Simulation summary

the Ru adatom on hcp Ru(10-12), in a larger cell of 128 sites, ideal cut, lowest-energy termination
functional: r2SCAN
remark: not checked against measurements; uses lower magnetic states in which it wasn't relaxed; may include the magnetism of the slab's underside
formation energy (against the bulk): 0.43 eV

N on O's site in amorphous InGaZnO4 of low density (5.24 g/cm³), at an O site originally bonded to Ga at 1.86 Å, Ga at 1.90 Å, Zn at 2.03 Å, Zn at 2.27 Å, Fermi level at the conduction band minimum, against ½N2 and ½O2
functional: r2SCAN
remark: a learned potential made the glass; not checked against measurements, and a related check on crystals missed; one site in one model
formation energy (charge -1): 3.56 eV

adsorbed OH on Mo(110) with preadsorbed F at 10.7 atoms/nm², 1.12 nm² cell
functional: rev-vdW-DF2
remark: this method missed its lab check on clean surfaces; the layer has a lower arrangement that the search missed
formation energy (against H2O(g) and H2(g)): -1.34 eV
change in adsorption energy from the clean surface (positive if weaker): 0.08 eV

adsorbed CHCHC on Ir(111) with preadsorbed O at 3.9 atoms/nm², 1.03 nm² cell
functional: RPBE//rev-vdW-DF2
remark: the same calculation in rev-vdW-DF2 missed its lab check on clean surfaces
formation energy (against CH4(g) and H2(g)): 4.53 eV
change in adsorption energy from the clean surface (positive if weaker): 0.51 eV

adsorbed NH2 on Rh(111) with preadsorbed Cl at 7.0 atoms/nm², 1.01 nm² cell
functional: r2SCAN+rVV10//rev-vdW-DF2
remark: the same calculation in rev-vdW-DF2 missed its lab check on clean surfaces; the slab's lower magnetic state isn't used
formation energy (against NH3(g) and H2(g)): 0.08 eV
change in adsorption energy from the clean surface (positive if weaker): 0.66 eV